First-principles data

* RbLiTaNbO6 (R3m): DFT-PBEsol effective mass of electrons 0.79 m_e
* InGaScAlO6 (No. 146), uniaxial strain ε = -0.5% along [0001]: DFT (LDA) effective mass of electrons 0.36 m_e